Simulation summary

1. Li2PtGa in F-43m, (110) facet: r2SCAN workfunction 3.80 eV
2. Pd3Bi2S2 in C2/m, (001) facet: RPBE E_surf 0.15 J m⁻²
3. CaBN in Cmcm, neutral N vacancy, N-rich: r2SCAN formation energy E_f 2.82 eV
4. Rh5Pt4 in I4/mmm: r2SCAN heat of formation -0.02 eV atom⁻¹
5. MgTi3N4 in Cmmm: r2SCAN H adsorption energy (r2SCAN) 0.24 eV
6. Cu3(AsO4)2 in P-1: HSE06 largest site-resolved magnetic moment 0.77 Bohr magnetons, magnetization 0.00 T, energy of the lowest non-ferromagnetic order relative to the ferromagnetic state -7 meV per magnetic atom
7. Sc2HfS4 in C2/m: r2SCAN+rVV10 density ρ 4.86 g/cm³, E_hull (compound itself excluded from the hull) 36 meV atom⁻¹, E_coh 5.97 eV atom⁻¹, electronic density of states at the Fermi level N(E_F) 0.32 per eV per atom
8. La9Ni5O19 in Fmm2: r2SCAN+U magnetic moment 0.00 μB per atom
9. NaNd(SO4)2 in P-1, (010) facet, on: cation: r2SCAN cation-site H2O adsorption energy -1.05 eV, cation-site NH3 adsorption energy -1.10 eV, relative energy of adsorption ΔE_ad(H2O) − ΔE_ad(NH3) at a surface metal or metalloid ion 0.05 eV
10. HgCd2Se3 in Cc, arsenic atom occupying a selenium lattice site (As_Se): the study of a defect (r2SCAN+rVV10, along one configuration coordinate) width of the acceptor-related luminescence band at room temperature 0.19 eV
11. PrHgTl in P63/mmc, (11-20) surface: r2SCAN (remark: on (11−20), C next to Pr, H to Hg and Pr) DFT-r2SCAN reaction barrier for CH4 dissociation from the adsorbed molecular precursor 1.70 eV, ΔE‡_diss from CH4(g) (r²SCAN) 1.512 eV, energy of the CH4 dissociation transition state with the r2SCAN functional 1.51 eV
12. Rb2Mo3O10 in C2/c, (110) facet: the study of adsorption in HSE06 (starting from r2SCAN's structures) energy of adsorption of CO from the Heyd–Scuseria–Ernzerhof (HSE06) functional -0.12 eV
13. InGe2SbTe5 in P3m1: r2SCAN+rVV10 density ρ 6.31 g/cm³, E_hull (compound itself excluded from the hull) 49 meV atom⁻¹, E_coh 3.02 eV atom⁻¹, electronic density of states at the Fermi level N(E_F) 0.33 per eV per atom [expt.: InGe2SbTe5 (trigonal, P-3m1): density = 6.4356 g/cm³ (X-ray density from lattice parameters)]
14. CeHf2N4 in Cmcm: r2SCAN heat of formation -1.82 eV atom⁻¹
15. B8 MgTe, neutral magnesium-site vacancy (V_Mg), Mg-rich: r2SCAN+rVV10 formation energy E_f 3.30 eV
16. RbCuO in I4/mmm: HSE06 calculated minimum direct band gap 2.75 eV
17. Gd2Al3 in Fdd2: r2SCAN heat of formation -0.48 eV atom⁻¹
18. TaW31 in Fm-3m: r2SCAN density ρ 19.13 g/cm³, E_hull (compound itself excluded from the hull) -3 meV atom⁻¹, E_coh 7.98 eV atom⁻¹, electronic density of states at the Fermi level N(E_F) 0.32 per eV per atom
19. Sc6As5Te in C2/m, (131) facet: r2SCAN E_surf 0.66 J m⁻²
20. diopside-type CaMgGe2O6: HSE06 smallest vertical energy difference, up to 5 eV, between the electron band and the next band near the conduction band edge in HSE06 2.06 eV
21. NdB in Cmcm: r2SCAN+D4 heat of formation -0.39 eV atom⁻¹
22. Gd4SiTe3 in I4/mmm: r2SCAN V/N 29.2 Å³ per atom
23. anti-CdI2-type Ti2O: r2SCAN+rVV10 density ρ 5.14 g/cm³, E_hull (compound itself excluded from the hull) 7 meV atom⁻¹, E_coh 6.25 eV atom⁻¹, electronic density of states at the Fermi level N(E_F) 0.31 per eV per atom [expt.: density = 5 g/cm³ (hexagonal, X-ray density)]
24. TlAgS in Pnma: r2SCAN+rVV10 V/N 22.2 Å³ per atom
25. Ho2TeS2 in P-3m1: HSE06 (remark: 4f levels left out) calculated energy gap 2.41 eV
26. K3Bi2I6Br3 in P-3m1: r2SCAN+rVV10 heat of formation -1.07 eV atom⁻¹
27. Hf3Bi2Sb in Cmcm: r2SCAN+rVV10 calculated energy gap 0.00 eV
28. Ba3In2O5ClF in I4mm: r2SCAN heat of formation -2.64 eV atom⁻¹
29. Cu2HgSiTeS3 in Cm, (010) facet: the study of adsorption in HSE06 (starting from r2SCAN's structures) (remark: at this coverage) HSE06 ΔE_ads(H) 0.28 eV
30. CsIn3O5 in Pnma: r2SCAN V/N 15.7 Å³ per atom
31. Tb2FeC4 in Ibam: r2SCAN+rVV10 incompressibility 157 GPa
32. 3R-NbS2: r2SCAN+rVV10 heat of formation -1.23 eV atom⁻¹ [expt.: NbS2 (phase not stated): formation enthalpy = -356 kJ/mol (298.15 K)]